DFT results

We ran DD-PBE0 on HSE06 geometries on Os on Ga's site in beta-Ga2O3 in C2/m (charge +2, spin 3/2, on the Ga site with 6 O at a mean 2.00 Å, about Cs symmetry, nucleus: Ga with 4 O at 1.81 to 1.93 Å, 3.47 Å from the atom with the most spin, mean of 2 alike) (remark: the isotropic part lacks core polarization) and found that its A_iso(⁶⁹Ga) is 7.18 MHz and its ⁶⁹Ga anisotropic hyperfine parameter b (A∥ = a + 2b) is 0.95 MHz.
When a pair made of the O vacancy and the O vacancy (V_O–V_O) in ordered Hf0.5Zr0.5O2 in Pc (Hf2Zr1-coordinated O site (⟨d⟩ 2.11 Å) and Hf2Zr2-coordinated O site (⟨d⟩ 2.19 Å), net magnetization 0 μB at charge -2, 1 μB at charge -3) is calculated with DD-r2SCAN (remark: one charge is never the lowest (negative U); such values missed their lab check), the vertical photoionization energy for electron emission from charge state -3 is 1.50 eV.
When the band of the antisymmetric C-H stretch of CH3 bonded to N (the higher in wavenumber of 2 such; 4 modes per cell) at the reacting site after the step O-SiMe3* + SiH(NMe2)3 → O-SiH(NMe2)2* + SiMe3(NMe2) (earlier: SiMe3(NMe2) binds at O-H and loses NMe2 as HNMe2) on hydroxylated α-cristobalite SiO2(101) (single silanols, 4.9 OH/nm²) (simulation cell of 1.6 nm²) is calculated with rev-vdW-DF2 (remark: not checked against measurements; the product may have lower forms), the per-cell infrared absorption intensity for light polarized normal to the surface is 5.7 km/mol.
We ran DD-PBE0 on HSE06 geometries on Be on B's site next to a vacancy of N in BN in F-43m (charge +1, spin 1/2, about C3v symmetry, nucleus: B with 4 N at 1.52 to 1.59 Å, 2.58 Å from the atom with the most spin, mean of 6 alike) and found that its ¹¹B isotropic HFCC is 1.14 MHz, its axial part b of the boron-11 hyperfine tensor (where A∥ = a + 2b) is 0.62 MHz, its CQ(¹¹B) is 0.54 MHz and its Voronoi atomic spin population ρ is 0.002 electrons.